Simulation summary

| crystal | case | method | remark | result |
|---|---|---|---|---|
| Y at the Σ19 (116)[1-10] symmetric tilt grain boundary in bcc Mo | substituting for Mo 2.5 Å from the boundary plane, one solute atom per 0.61 nm² | r2SCAN meta-GGA | this method missed its lab check | segregation energy from substitutional solution in bulk molybdenum (negative when the solute is bound) -1.67 eV |
| P at the Mo(001)/TiN(001) coincidence interface | substitutional solute on the Mo sublattice at 1.7 Å from the interfacial plane, 0.79 nm² per solute, 8:9 supercell matching, rotation 45°, in-plane strain in TiN of -0.7% and -0.7% | r2SCAN meta-GGA | not checked against measurements; an idealized interface, with no sites tried inside the TiN | segregation energy from substitutional solution in bulk molybdenum (negative when the solute is bound) -2.21 eV |
| Si at the coincidence interface of Mo(110) with two sheets of graphene | substituting on the most open Mo site, one solute atom per 1.12 nm², matched at 16:22 surface cells, rotated by 6.2°, graphene strained by -0.1% and -2.6% | r2SCAN+rVV10 | not checked against measurements; an idealized interface, with no sites tried inside the graphene | segregation energy from substitutional solution in bulk molybdenum (negative when the solute is bound) -1.11 eV |
| Fe segregant at the O-terminated Mo(110)/SiO2(0001) coincidence interface (SiO2 as α-quartz) | one solute per 1.19 nm² of interface, lattice-matched at 17:6 surface cells with a 4.7° twist, mismatch strain of -0.9% and -4.3% taken up by SiO2 | r2SCAN meta-GGA | not checked against measurements; an idealized interface, with no sites tried inside the SiO2; the partner has distorted | energy change on moving the solute from a substitutional site in bulk Mo to the most stable segregation site -0.64 eV |
| Zn at the Mo(110)/TaN(0001) coincidence interface with Ta-terminated WC-type TaN | one solute per 1.05 nm² of interface, lattice-matched at 15:14 surface cells with a 0.4° twist, mismatch strain of 1.4% and -0.7% taken up by TaN | DFT (PBEsol) | not checked against measurements; an idealized interface, with no sites tried inside the TaN | energy change on moving the solute from a substitutional site in bulk Mo to the most stable segregation site -0.26 eV |
| Re-segregated Mo(110)/wz-AlN(000-1) coincidence interface, N-terminated | on the most loosely packed Mo site, 0.84 nm²/solute, 6:5 matched surface cells, rotated 19.5°, AlN strained by 1.4%/-0.6% | r2SCAN meta-GGA | not checked against measurements; an idealized interface, with no sites tried inside the AlN | segregation energy from substitutional solution in bulk molybdenum (negative when the solute is bound) -0.06 eV |